First-principles data

otherwise clean α phase of the c(4×4) reconstruction of GaAs(001), reaction H2(g) + CH3* → H* + CH4(g) (exchange with a surface group; the molecule's H atom bonds to the surface group's C atom, and the rest of the molecule stays on the surface) at a surface Ga atom, H adsorbed on an adjacent As atom, dimer at the centre of its block, A = 1.28 nm² | r2SCAN+rVV10 | νi(TS), lower bound 1224 cm-1
amorphous InGaZnO4 with 6.9 OH per nm², reaction OH* + H2O2 → OOH* + H2O (surface group's replacement), 1.16 nm² cell | r2SCAN+rVV10 (remark: one patch of a glass that a learned potential made; so low a frequency is only rough) | lower bound on the magnitude of the unstable-mode frequency at the transition state 124 cm-1